Simulation summary

Sr2CaGa2S5F2 in I-4m2 / r²SCAN+rVV10 / density 3.60 g/cm³ / energy above competing phases 199 meV/atom / cohesive energy 4.54 eV/atom
CoPt2 in C2/m, No. 12 / r²SCAN / density 17.59 g/cm³ / energy above competing phases 60 meV/atom / cohesive energy 5.46 eV/atom / states at Fermi level 0.75 per eV per atom